Computed values

Q: What does DFT-r2SCAN give for a neutral Ca-on-Sr antisite (CaSr) in hexagonal Ca1 In2 Pd4 Sr1 (space group P$\bar{6}$m2) (32 atoms per supercell)?
A: The electronic density of states near the Fermi level (within about 0.4 eV) is 0.442 states/eV per atom.

Q: What does DFT-HSE06 give for a (110)-oriented film of Fe2 V1 W1 (~8 Å thick, outermost Fe replaced by Ru)?
A: The electronic density of states near the Fermi level (within about 0.2 eV) is 0.500 states/eV per atom.

Task: estimate the SevenNet-l3i5+D3(BJ) (machine-learned potential) result for the (11-20) surface of MgZrSe2 (space group P63/mmc) (9.3 Å film).
Answer: specific surface energy 1.1 J/m^2

Q: What does DFT-HSE06 give for a (100)-oriented tetragonal As2 Pd1 Zr1 surface (space group P4/nmm) (t$_{film}$ = 3.9 Å) (remark: doubtful)?
A: The electronic density of states near the Fermi level (within about 0.2 eV) is 0.265 states/eV per atom.